Calculated properties

## IGZO, recoiling O atom, layered, Ga/Zn-ordered structure, axes b < a < c, bonded to 2 Ga and 2 Zn, 182-atom cell at 0 K, kicked along [0.54 1 0.46], 52° from pointing at a bonded neighbour, on a line that passes 1.1 Å from the In atom 4.6 Å ahead, one trajectory after a recoil of 14.3 eV
r2SCAN molecular dynamics results
remark: may be off, as a trajectory didn't conserve energy well
PKA kinetic energy at t = 28.82 fs: 2.76 eV
PKA kinetic energy at t = 42.84 fs: 0.55 eV
PKA kinetic energy at t = 62.3 fs: 0.30 eV
PKA kinetic energy at t = 95.16 fs: 0.18 eV
PKA kinetic energy at t = 140.16 fs: 0.20 eV
PKA kinetic energy at t = 207.66 fs: 0.29 eV

## V_N–2H complex near the Al2O3/GaN(0001) interface, 4.1 Å into the GaN from interface 1, the Ga face, (0001), of GaN against Al2O3
r2SCAN results
remark: one site in one model; not checked against measurements
binding energy of 2 H relative to free atoms (positive = bound), in charge state +3 before and after: 5.32 eV
binding energy of 2 H relative to free atoms (positive = bound), in charge state +2 before and after: 4.08 eV
binding energy of 2 H relative to free atoms (positive = bound), in charge state +1 before and after: 4.58 eV
binding energy of 2 H relative to free atoms (positive = bound), in charge state 0 before and after: 4.21 eV
binding energy of 2 H relative to free atoms (positive = bound), in charge state -1 before and after: 4.22 eV
binding energy relative to 2 atomic H (positive if bound), E_F = 0 at the GaN VBM: 5.18 eV

## bilayer of BiTeCl (Te-Bi-Cl from the bottom) midway between AbC AcB and AbC BaC stacking, sites lettered from the bottom, anions in capitals
optB86b-vdW results
remark: not checked against measurements; sensitive to the choice of valence shells
total energy minus that of the AbC AcB-stacked structure: 18.52 meV per unit cell
spacing of the atomic planes bounding the van der Waals gap: 3.155 Å

## 6-atom silver cluster on oxygen-covered Mo(110) (1/2 monolayer, three-fold hollows, 2×1), lowest form found, unreacted with the surface
PBEsol results
remark: the same calculation in r2SCAN+rVV10 missed its lab check; a larger cell may hold a lower, longer shape; rests on an intact structure that is metastable against reacting with the surface
fragmentation energy into adsorbed clusters of 4 and 2 atoms: -0.10 eV

## adsorbed CCCC(C)O → adsorbed CCCCC + adsorbed O on η2-CuAl(001) with Al/Cu termination, lattice axes labelled so that b < c < a
RPBE//rev-vdW-DF2 results
remark: the surface itself rearranges
activation barrier relative to the adsorbed reactant: 1.33 eV

## Rh(111) with no preadsorbed species, band of the antisymmetric Rh-N stretch of NH bonded to N and two Rh (one mode per cell) at the reacting site after the step N2H4 → NHNH2* + H* (N2H4 dissociates at a bond to H), 1.0 nm² cell
r2SCAN+rVV10 results
remark: the product may have lower forms
average bond length for the stretching mode: 2.062 Å
Cartesian interatomic force constant along the bond: 6.7 eV/Å²
share of the assigned vibration in the band: 66 %

## ordered Hf0.5Zr0.5O2 (space group Pc, #7), W_Hf-Sr_Hf pair, polar orthorhombic phase, Hf and Zr in alternate (001) planes, charge -2, spin 1, about C1 symmetry, nucleus: W with 7 O at 2.00 to 2.20 Å, part of the defect and with the most spin
r2SCAN on HSE06 geometries results
remark: transition-metal guests' couplings missed their lab check; the orbital term is left out, and may be large; the isotropic part lacks core polarization; in a test radical the isotropic part was over 25% off the all-electron value
anisotropic ¹⁸³W hyperfine coupling constant b (A∥ = a + 2b): 6.88 MHz

## gas-phase dissociative ionization e⁻ + YCl2(NEt2) → YCl2 + NEt2⁺ (rearranged) + 2 e⁻
PBE0-D3(BJ)//ωB97X-D3(BJ) results
remark: not checked against measurements
E_th (thermochemical, 0 K): 8.84 eV

## SiH2Cl2 adsorbed on Si-terminated IrSi(011) (axes b < a < c) precovered with 19.1 Ir per nm², 1.57 nm² cell
r2SCAN+rVV10//rev-vdW-DF2 results
remark: the same calculation in rev-vdW-DF2 missed its lab check on clean surfaces; the surface itself rearranges; it may split as it lands
adsorption energy E_ads (negative = bound): -0.89 eV

## aqueous GeH2(SiH3)-SiH3 + HF reaction (Ge–Si cleavage, SiGe cluster model), 2 further explicit waters, etchant at 1 mol/L, direct path with no adduct
ωB97M-V/SMD//B3LYP-D4 results
remark: this method missed its lab check; the change with temperature is unreliable; ωB97M-V's barriers for Ge and SiGe are far above those from measured etch rates
Gibbs free energy barrier at 80 °C (largest rise from the reactants or any preceding minimum): 199.5 kJ/mol
log10 of the pseudo-first-order Eyring rate constant per bond in s⁻¹ at 80 °C and 1 mol/L etchant: -16.6

## C (space group Fd-3m), Si on C's site next to interstitial C, charge +1, C1 but nearly Cs symmetry, local vibrational mode: the 2nd highest of 3
PBEsol at r2SCAN's lattice results
harmonic wavenumber ν̃: 1619 cm^-1

## amorphous indium gallium zinc oxide with an atomic ratio of In:Ga:Zn = 2:1:1, O atom (bonded to 4 In at 2.12 to 2.24 Å), defect-free, quenched sample 8
LAK on r2SCAN geometries results
remark: such values missed their lab check; a learned potential made the glass
oxygen-17 quadrupolar coupling C_Q: -2.29 MHz

## wurtzite CdSe (P63mc) with an Ga-for-Cd substitution level of 2.78%, 4.9×10²⁰ per cm³, periodic array of neutral dopants, at the undoped r2SCAN+rVV10 lattice, no spin-orbit coupling
LAK on r2SCAN geometries results
remark: the same calculation in HSE06 missed its lab check
m*_opt ∥ c (undoped host, rigid bands, same n): 0.317 m_0
basal-plane (⊥ c) electron conductivity mass of the pristine host under equivalent rigid-band n-type doping: 0.349 m_0

## a single Ir adatom on Au(111) under 1.5% of biaxial compression
r2SCAN+rVV10 results
remark: functionals disagree on its spin
nearest-neighbor Au distance at the saddle point of the minimum-barrier hop: 2.55 Å
height h at the TS of the most favorable hop, above the top atom of the clean surface: 1.84 Å
q_Bader at the saddle point of the easiest hop: 0.03 e
abs(m_s) of the adatom from Hirshfeld partitioning, saddle point of the lowest-barrier hop: 1.41 μB

## gaseous GeMe3F, name: fluorotrimethylgermane
binary-encounter-Bethe (BEB) theory on G0W0 levels//ωB97X-D3(BJ) results
remark: not checked against measurements
total electron impact ionisation cross-section at 100 eV: 13.4 Å²
total electron impact ionisation cross-section at 200 eV: 10.7 Å²
total electron impact ionisation cross-section at 500 eV: 6.34 Å²
total electron impact ionisation cross-section at 1000 eV: 3.85 Å²

## amorphous Ta60Si15C25 (a-Ta60Si15C25), melt-quenched, atoms at rest
LDA + Kubo-Greenwood on PBEsol geometries results
remark: the same calculation in r2SCAN missed its lab check on glasses; some light atoms bonded to each other; a learned potential made the glass
residual dc resistivity: 176 μΩ cm

## wurtzite AlN (space group P63mc), Zn on Al's site next to Zn on Al's site, charge +1, spin 3/2, about Cs symmetry, nucleus: Zn with 4 N at 1.93 to 2.17 Å, part of the defect, 2.17 Å from the atom with the most spin, mean of 2 alike
DD-PBE0 on HSE06 geometries results
eQV_zz/h (⁶⁷Zn): 39.4 MHz
∫(ρ↑ − ρ↓) dV over the atom's Voronoi cell: 0.089 electrons

## interstitial F near the Si4O5N2/Si(001) interface, 0.6 Å into the amorphous Si4O5N2 from interface 2, bonded to 1 Si at charge +1, bonded to 1 Si at charge -1, Fermi level at the VBM of Si, against F2 molecules
HSE06 results
remark: one site in one model; includes a wider rearrangement of the stack; its rebonding leaves an atom further out short of a bond; not checked against measurements
E_form(q = 0): -3.36 eV

## Cu (space group Fm-3m), ordered alloy with P on 1 of 16 Cu sites, neutral Cu15P cell of symmetry Im-3m, in tension along [110], other stresses relaxed
RPBE results
σ_true at 10% tensile strain: 3.13 GPa

## ALD surface step Ti(CH3CH(CH2)O)* → Ti* + CH3CH(CH2)O* on the Si/Ti-terminated Ti5Si3(0001) slab
rev-vdW-DF2 results
remark: this method missed its lab check; the barrier may be too low, as DFT didn't follow the whole path
activation barrier relative to the adsorbed reactant: 1.36 eV

## F on O's site in amorphous Ga-Zn oxide (Ga:Zn = 1:1), at an O site originally bonded to Ga at 1.86 Å, Ga at 1.87 Å, Zn at 1.93 Å, Fermi level at the conduction band minimum, against ½F2 and ½O2
DD-PBE0 results
remark: a learned potential made the glass; not checked against measurements; one site in one model
E_form, charge state +1: -0.09 eV

## 4H-silicon carbide, S_C-B_Si pair, 4H polytype, charge 0, spin 1/2, on the hexagonal site of C and the hexagonal site of Si, about Cs symmetry, nucleus: C with 4 Si at 1.84 to 1.89 Å, 1.84 Å from the atom with the most spin
DD-PBE0 on HSE06 geometries results
remark: the cell is far too small for this state; sensitive to the k-mesh
∫(ρ↑ − ρ↓) dV over the atom's Voronoi cell: 0.017 electrons

## unsupported 8-cation-layer slab model of the (01-12) surface of α-Al2O3 (corundum, R-3c), indexed on a 4.8 × 4.8 × 13.0 Å cell, with 1 × (3 O replaced by 2 N) on each face per 24 Å² cell
r2SCAN+rVV10 results
remark: not checked against measurements
E_surf (mean of both faces, relative to the crystal and free NH3 and H2O at 0 K): 6.59 J/m2
formation energy relative to the bulk α (corundum, R-3c) phase and gas-phase NH3 and H2O at 0 K: 1249.0 meV per cation
energy to replace 3 O of the bare film with 2 N, using NH3 and producing H2O (negative if favored): 6.673 eV
absolute electrostatic potential energy difference between the vacuum regions on either side of the slab: 0.00 eV
Δ(E_vac − E_VBM) relative to the bare film (bulk VBM, mean of the two faces): 0.17 eV

## gaseous Sn(NMe2)4, name: tetrakis(dimethylamido)tin (TDMASn)
G0W0@ωB97X-D3(BJ)//ωB97X-D3(BJ) results
remark: not checked against measurements
ionization energy of occupied level 8, counted from the highest, degenerate levels grouped: 13.8 eV
ionization energy of occupied level 9, counted from the highest, degenerate levels grouped: 14.7 eV
ionization energy of occupied level 10, counted from the highest, degenerate levels grouped: 15.0 eV
ionization energy of occupied level 11, counted from the highest, degenerate levels grouped: 15.1 eV
ionization energy of occupied level 12, counted from the highest, degenerate levels grouped: 15.6 eV
ionization energy of occupied level 13, counted from the highest, degenerate levels grouped: 15.8 eV

## indium zinc oxide (amorphous, 1 In per 1 Zn), O atom (bonded to 4 Zn; 2.00 Å from the defect) at an O vacancy (charge +2; the missing O was bonded to 1 In and 2 Zn; nearest metals Zn at 2.0 Å, Zn at 2.1 Å, In at 2.2 Å, Zn at 3.4 Å and Zn at 3.6 Å)
LAK on r2SCAN geometries results
remark: such values missed their lab check; a learned potential made the glass
oxygen-17 quadrupolar coupling C_Q: 0.69 MHz

## amorphous indium gallium zinc oxide with an atomic ratio of In:Ga:Zn = 2:1:2, Ga atom (bonded to 4 O; 2.64 Å from the defect) at interstitial H (charge -1; as a hydroxyl; nearest metals Ga at 2.3 Å, Ga at 2.5 Å, Ga at 2.6 Å, Zn at 2.6 Å and In at 2.6 Å)
HSE06 on r2SCAN geometries results
remark: such values missed their lab check; a learned potential made the glass; metals trap two of the electrons, and in HSE06 such forms are almost never as stable as charge +1; includes a lasting rearrangement of the glass
C_Q(⁷¹Ga): 19.5 MHz

## gaseous butanal, C atom (bonded to H, O and C), isolated molecule
CCSD(T) with a fixed core hole on r2SCAN+rVV10 geometries results
ΔE_B(C 1s) relative to C bound to 4 H in CH4(g): 2.93 eV

## aqueous Si–N bond cleavage by H2O, assisted by H3PO4, in the hydrogen-rich nitride or polysilazane cluster model SiH2(NH2)-NHSiH3, 3 further explicit waters, etchant at 1 mol/L, an alternative to the lowest path found, associative path
PBE0-D3(BJ)/SMD//B3LYP-D4 results
remark: this method missed its lab check; rough, as a constrained structure stands in for a saddle; ωB97M-V's Si-N barriers are far below those from measured etch rates
Gibbs free energy barrier at 25 °C (largest rise from the reactants or any preceding minimum): 31.6 kJ/mol

## HfO2 (space group Pca21), Si on Hf's site next to Ti on Hf's site, in its lowest form at each charge
DD-r2SCAN results
remark: the spin is unsure; not checked against measurements
lowest principal elastic dipole moment at charge -2 and E_F = E_v (positive sign: defect expands the lattice): 1.5 eV
middle eigenvalue of the elastic dipole tensor, charge state -2, E_F at the valence band maximum (positive for lattice expansion): 5.8 eV
highest elastic dipole principal value for the defect with charge -2, Fermi level at the top of the valence band (expansion positive): 9.7 eV

## carbon interstitial near the interface of nitrided SiO2 on polar 4H-SiC surfaces, 2.2 Å into the amorphous SiO2 from interface 2, the C face, (000-1), of 4H-SiC against nitrided SiO2, bonded to 1 O + 1 Si at charge +2, bonded to 1 O + 2 Si at charge -2
r2SCAN results
remark: one site in one model; a metastable level in HSE06; includes a wider rearrangement of the stack; the same calculation in HSE06 missed its lab check
ε(+1/0) − E_VBM, 4H-SiC: 0.14 eV

## gas-phase reaction [GaH2Me]2 → 2 GaH2Me
a collision-limit estimate on r2SCAN-D4//PBE0-D3(BJ) results
remark: not checked against measurements
log10(k∞,max/s⁻¹) at 200 °C: 6.0
log10(k∞,max/s⁻¹) at 300 °C: 8.2
log10(k∞,max/s⁻¹) at 400 °C: 9.7

## silicon, Cl_i-Se_Si pair, net spin 0 μB at charge +1 and 1 μB at charge 0
DD-r2SCAN results
remark: it has rearranged away from the named sites; such barriers missed their lab check, and real ones can be far lower
ΔE_b for e⁻ capture (Marcus), initial charge state +1: 0.15 eV